* alpha-aluminum oxide (R$\bar{3}$c), C–C complex (C$_{\mathrm{Al}}$–C$_{\mathrm{O}}$), charge -3: DFT (r2SCAN) (remark: such values missed their lab check, which had only other elements) initial-state Al 2p binding-energy shift from the perfect crystal (one atom 2.4 Å from the defect's centre) -1.53 eV, initial-state Al 2p binding-energy shift from the perfect crystal (one atom 2.5 Å from the defect's centre) -1.07 eV, initial-state Al 2p binding-energy shift from the perfect crystal (one atom 2.6 Å from the defect's centre) -0.87 eV, initial-state Al 2p binding-energy shift from the perfect crystal (one atom 2.8 Å from the defect's centre) -0.76 eV, initial-state Al 2p binding-energy shift from the perfect crystal (one atom 3.0 Å from the defect's centre) -1.40 eV, initial-state Al 2p binding-energy shift from the perfect crystal (one atom 3.3 Å from the defect's centre) -1.74 eV
* wurtzite aluminum nitride (P6$_{3}$mc), B–Si complex (B$_{\mathrm{Al}}$–Si$_{\mathrm{Al}}$), charge +1: DFT (r2SCAN) (remark: such values missed their lab check, which had only other elements) initial-state Al 2p binding-energy shift from the perfect crystal (mean over 2 atoms 2.5 Å from the defect's centre) 0.89 eV, initial-state Al 2p binding-energy shift from the perfect crystal (one atom 2.7 Å from the defect's centre) 0.23 eV, initial-state Al 2p binding-energy shift from the perfect crystal (one atom 3.3 Å from the defect's centre) 0.52 eV, initial-state Al 2p binding-energy shift from the perfect crystal (one atom 3.9 Å from the defect's centre) 0.49 eV, initial-state Al 2p binding-energy shift from the perfect crystal (one atom 4.0 Å from the defect's centre) 0.54 eV, initial-state Al 2p binding-energy shift from the perfect crystal (one atom 4.5 Å from the defect's centre) 0.58 eV